DFT results

ordered Cd0.6Zn0.4Te [Cm, #8] by HISS => electron effective mass 0.11 mₑ